{"compound": "ReTe2", "space_group": "P-1", "method": "hybrid DFT (HSE06)", "theoretical electronic band gap [eV]": 0.88}
{"compound": "Sr(O2)Br2", "space_group": "C2/m", "method": "r²SCAN+rVV10", "theoretical electronic band gap [eV]": 3.22}
{"compound": "PrRuO3", "space_group": "Pnma", "method": "hybrid DFT (HSE06)", "remark": "4f levels left out", "theoretical electronic band gap [eV]": 1.64}
{"compound": "TbMoO4Cl", "space_group": "C2/m", "method": "hybrid DFT (HSE06)", "remark": "4f levels left out", "theoretical electronic band gap [eV]": 3.83}
{"compound": "CsTlRuO4", "space_group": "I-4", "method": "hybrid DFT (HSE06)", "theoretical electronic band gap [eV]": 2.22}
{"compound": "BaMgAgSn2", "space_group": "I-4m2", "method": "DFT (r2SCAN)", "theoretical electronic band gap [eV]": 0.00}
{"compound": "Sr4CaPd2", "space_group": "Ima2", "method": "DFT (r2SCAN)", "theoretical electronic band gap [eV]": 0.00}
{"compound": "Cs2KCl3", "space_group": "P-3m1", "method": "hybrid DFT (HSE06)", "theoretical electronic band gap [eV]": 6.29}
{"compound": "AcCoPH", "space_group": "P4/nmm", "method": "DFT (r2SCAN)", "theoretical electronic band gap [eV]": 0.00}
{"compound": "C36H28CuN2O2", "space_group": "P-1", "method": "r²SCAN+rVV10", "theoretical electronic band gap [eV]": 1.55}
{"compound": "Cs3HoSc2Te6", "space_group": "C2/m", "method": "r²SCAN+rVV10", "remark": "4f levels left out", "theoretical electronic band gap [eV]": 1.21}
{"compound": "K6H2ICl3", "space_group": "C2/m", "method": "r²SCAN+rVV10", "theoretical electronic band gap [eV]": 4.06}
{"compound": "K2PtO2", "space_group": "Cmc2_1", "method": "DFT (r2SCAN)", "theoretical electronic band gap [eV]": 2.18}
{"compound": "C16H10O6", "space_group": "P2_1/c", "method": "hybrid DFT (HSE06)", "theoretical electronic band gap [eV]": 4.57}
{"compound": "RbPrSiTe4", "space_group": "P2_1/m", "method": "hybrid DFT (HSE06)", "remark": "4f levels left out", "theoretical electronic band gap [eV]": 1.56}
{"compound": "Ta2VW3", "space_group": "P4/mmm", "method": "DFT (r2SCAN)", "theoretical electronic band gap [eV]": 0.00}